First-principles data

SrMg4Ag2 (P42/mnm) by r²SCAN+rVV10 => ρ_calc 4.04 g/cm^3, energy above the convex hull of competing phases -15 meV per atom, E_coh 2.41 eV per atom, DOS at E_F 0.40 per eV per atom
hexagonal SmPdIn (No. 189) by DFT (r2SCAN) => ρ_calc 9.13 g/cm^3, energy above the convex hull of competing phases -41 meV per atom, DOS at E_F 0.88 per eV per atom
Hg4SeS3 (Pmn21), (120) surface by DFT (r2SCAN) (remark: perhaps lowered by a distortion) => surface energy 0.16 J m-2
rhombohedral Ca₄PtO₆ (No. 167) by hybrid DFT (HSE06) => computed band gap E_g 4.20 eV